{"formula": "AlN (aluminum nitride)", "case": "+1.5% biaxial strain in the (0001) plane, other dimensions held", "xc": "DFT-PBE", "strain energy per atom [meV atom⁻¹]": 7.092, "average of the two in-plane principal stresses (tension taken as positive) [GPa]": 7.060}
{"formula": "Na2PbO2 (sodium plumbite)", "sg": "C2/c", "xc": "SevenNet-l3i5 (machine-learned potential)", "minimum optical phonon frequency ω_min at the Γ point (imaginary modes negative) [1/cm]": -97.92}